Calculated properties

Formula, Symmetry, Case, Functional, Result
Au7Ga3Sn, C2/m, tin-119 Mössbauer spectra, r²SCAN, isomer shift against CaSnO3 or SnO2 (Sn) 2.77 mm/s; quadrupole splitting (Sn) 2.02 mm/s; field gradient Vzz (Sn) -22.8 ×10²¹ V/m²; field gradient's asymmetry (Sn) 0.64
Cs2P2Rb2Zn, R-3m, -, r2SCAN+rVV10, field gradient Vzz (Cs) -0.74 ×10²¹ V/m²; field gradient's asymmetry (Cs) 0.00; quadrupole coupling size (Cs) 0.062 MHz; highest NQR line (Cs) 0.013 MHz; field gradient Vzz (Rb) 7.01 ×10²¹ V/m²; field gradient's asymmetry (Rb) 0.00
Cu3InY4, Pmm2, -, r²SCAN, elastic constant (C44) 32.3 GPa; elastic constant (C55) 5.2 GPa; elastic constant (C66) 44.0 GPa
CoCsO8Ru2, R-3, -, r2SCAN+U, spin polarisation at Fermi level -100 %